Simulation summary

formula & space group & case & functional & remark & result \\
\hline
LaCuIn$_2$ & Cmcm & - & HSE06 & - & DOS near E$_F$ (about ±0.2 eV) 0.343 states/eV per atom \\
TiSiC$_2$ & P$\bar{4}$m2 & P$_{C}$ center, P doping level: 6.25% & SOGGA & doubtful & M$_{tot}$ per cell 0.467 Bohr magnetons; largest local spin magnetic moment μ$_{spin}$ 0.048 Bohr magnetons \\
PbSnSSe (11$\bar{2}$0) surface & R3m & slab thickness = 6.3 Å & HSE06 & doubtful: the cells may differ in a second way, such as a distortion that only some of them made, so their differences needn't come from the stated change & E$_{vac}$ − E$_{CBM}$ 3.71 eV \\
TaCo$_2$Ni & - & (100) surface slab, ≈9-Å-thick layer & HISS & - & magnetic moment 0.71 μB/atom \\
In3Se2S2 & C2/m & (110) surface, 3.7 Å film & PBEsol & - & electron work function 5.26 eV \\
Nb3Al2C & P4132 & Pb substituting for Nb, 1 in 24 & HSE06 & doubtful: it includes the strain energy of another functional's geometry & substitution energy 5.04 eV \\
Mg2CuAlSe4 & I-42m & - & M06 & - & calculated largest gap near E$_F$ 3.522 eV; calculated HOMO-LUMO gap 3.522 eV \\
Mg4IrCu2 & - & (0001) film, about 14 Å thick (on the ordered crystal's own axes), with In for the outermost Mg & optB88-vdW & - & electron work function 4.56 eV \\